* sixfold-coordinated site on ScF3(100), reaction Sc(CH3)3* → Sc vacancy + Sc(CH3)3(g) at a top Sc atom (originally bonded to 6 F), periodic surface cell, 1.62 nm² in area: rev-vdW-DF2//r2SCAN+rVV10 (remark: not checked against measurements; includes a rearrangement of the surface; the vacancy's form may be peculiar to r2SCAN+rVV10) E_des of the etch product 3.74 eV
* amorphous In-Ga-Zn oxide (In:Ga:Zn = 1:2:1), O atom (bonded to 1 In, 1 Ga and 1 Zn; 3.60 Å from the defect) at an O vacancy (charge +2; the missing O was bonded to 2 Ga and 1 Zn; nearest metals Zn at 2.2 Å, Ga at 2.3 Å, Ga at 2.3 Å, Ga at 3.0 Å and Ga at 3.2 Å): DFT (r2SCAN) (remark: such values missed their lab check; a learned potential made the glass) C_Q(¹⁷O) 4.31 MHz, asymmetry parameter of the nuclear quadrupole interaction 0.78